Calculated properties

formula, symmetry, method, result
Sc6MnBi2, P-62m, r2SCAN meta-GGA, magnetic polarization J 0.068 T; spin polarisation at the Fermi level 14 %
triclinic Fe2HfSnO6, P1, r²SCAN+U, heat of formation -2.30 eV atom⁻¹
orthorhombic SrPdZn2Ga, Imm2, r2SCAN meta-GGA, mean atomic volume 20.1 A^3/atom
orthorhombic CsMgScF6, Imma, r2SCAN meta-GGA, E_above_hull 0.0 meV atom⁻¹; cohesive energy 5.19 eV atom⁻¹; density 3.57 g cm⁻³
tetragonal Si2BP, I-42d, r2SCAN meta-GGA, effective mass of conduction electrons within the a–b plane 0.23 m_0; effective electron mass in the c direction 2.0 m_0
Cs2NbTeS2, C2/m, r²SCAN+rVV10, mean Cs Bader volume 40.4 Å3; mean Nb Bader volume 16.6 Å3; mean Te Bader volume 56.6 Å3; mean S Bader volume 37.6 Å3
triclinic C13H10CdCl2N6, P-1, r²SCAN+rVV10, n(Cd 4d) per atom summed over filled states 10; Cd 4d-band center vs. VBM (occupied states) -6.05 eV; n(C 2p) per atom summed over filled states 2.6; C 2p-band center vs. VBM (occupied states) -4.73 eV; n(N 2p) per atom summed over filled states 3.7; N 2p-band center vs. VBM (occupied states) -3.80 eV
cubic Y3InC, Pm-3m, r2SCAN meta-GGA, modulus of rigidity (G) 70.0 GPa; Young's modulus 164 GPa; ν 0.17; density 5.49 g cm⁻³; bulk modulus under hydrostatic loading 83.1 GPa; universal anisotropy factor AU 0.02